Computed values

Q: What does HISS give for BaCa2Zn11 (Immm) (+1.12% shear strain between [001] and [100])?
A: The computed band-gap energy is 0.00 eV.